amorphous SiO2 with 4.1 OH per nm², reaction O-[C5H13O2Si]* + HfCp(NMe2)3 → O-Hf(C5H5)(NMe2)2* + [C5H13O2Si]NMe2 (HfCp(NMe2)3 = (cyclopentadienyl)tris(dimethylamido)hafnium) at a full inhibitor layer of trimethoxy(propyl)silane (bound by Si(nPr)(OMe)3 + H* → SiC5H13O2* + CH4O; 2.8 per nm²), less one molecule per cell,, 1.45 nm² cell; rev-vdW-DF2//r2SCAN+rVV10 (remark: not checked against measurements; an unconfirmed saddle; one patch of a glass that a learned potential made; the slab has a lower form); transition-state energy relative to the separated reactants: 1.79 eV; activation barrier from the adsorbed state: 2.64 eV
otherwise hydrogen-terminated Si(110) surface, band of the bend of SiH bonded to Ge and two Si (2 modes per cell) at the reacting site before the step Cl* + H* → HCl(g) (at two bonded surface atoms (Si-Cl and Ge-H)), cell area 1.3 nm²; PBEsol (remark: not checked against measurements); infrared intensity I_⊥ (per cell, field perpendicular to the surface plane): 1.1 km/mol
melt-quenched amorphous InGaZnO4 (quench rate 270 K/ps), O atom (bonded to 2 In and 2 Zn at 1.93 to 2.26 Å), defect-free quenched configuration #8; LAK on r2SCAN geometries (remark: such values missed their lab check; a learned potential made the glass); C_Q(¹⁷O): -1.43 MHz
orthorhombic Pca2₁ HfO2, (101) growth plane, +3% biaxial strain; HSE06 on r2SCAN+rVV10 geometries (remark: not checked against measurements); computed bandgap: 6.02 eV